Simulation summary

With r2SCAN, we obtain for 4H-ZnS [P63mc] a hole mass (harmonic mean over directions) of 0.441 m_e. When ZnS (phase not stated) is measured, the hole mass is 0.57 m_e (average weighted mass).
Calculations on a sheet of SnP2S6 (+2% biaxial strain in its plane) with PBE yield a computed band gap of 1.3 eV.
With PBEsol, we obtain for PtNi3SiGe3 [Pm, No. 6] (+0.8% equibiaxial strain in (001)) a volume of 14 Å³ per atom.
Calculations on cubic perovskite NdNiO3 (3 GPa) with PBEsol yield a density of states within about 0.2 eV of the Fermi level of 1.705 states/eV per atom, a spin polarisation near the Fermi level of 89.12 % and a largest spin moment on one atom of 2.816 μB. Experiment gives NdNiO3 (perovskite, Pnma) at ambient pressure an ordered moment of 2 μB (for Nd, 0.2 K, large-moment Nd site).
Calculations on BaCaTi2O6 [P4/mmm, No. 123] (+2% strain applied along the [001] axis) with PBEsol yield an energy relative to the unstrained cell of 3.994 meV/atom and a uniaxial stress, positive in tension of 5.249 GPa.
Calculations on an ultrathin sheet of MnFeTe2 (-2% in-plane uniaxial strain perpendicular to the shortest lattice vector) with PW91 yield a net moment of 0.9 μB per atom.
With r2SCAN, we obtain for BaSrZr2O6 [Pmm2] (-0.5% uniaxial strain along [010]) (remark: doubtful) a hole mass (harmonic mean over directions) of 1.406 m_e.
Calculations on Ti3TaNb4Ru8 [P4mm] with PBE yield a volume of 15 Å³ per atom.
With PBE, we obtain for pyrite-type PtBi2 [Pa-3] a lowest optical phonon at the zone centre (negative if imaginary) of 42.02 cm⁻¹.
With PBE+D4, we obtain for a sheet of ZnHgBr4 an ionization potential of 6.8 eV.
Calculations on wurtzite AlN [P63mc] (-2.25% uniaxial strain along [11-20], other dimensions held) with PBE yield a lowest optical phonon at the zone centre (negative if imaginary) of 230.9 cm⁻¹ and a mean electronic relative permittivity of 4.505. Measurements on unstrained AlN (P63mc) find an electronic permittivity of 4.6.
With LAK, we obtain for Pt2PdNiSi4 [Pm] a density of states within about 0.2 eV of the Fermi level of 0.269 states/eV per atom.